| Crystal | Symmetry | Method | Remark | Result |
|---|---|---|---|---|
| MnCoF$_6$ | R$\bar{3}$ | hybrid DFT (HSE06) | not the ground state | largest local magnetic moment (spin contribution) 2.728 Bohr magnetons |
| CdCr2SnO6 | R3 | PBEsol+SOC | - | largest local magnetic moment (spin contribution) 2.807 Bohr magnetons; magnitude of the largest atomic orbital magnetic moment 0.034 Bohr magnetons |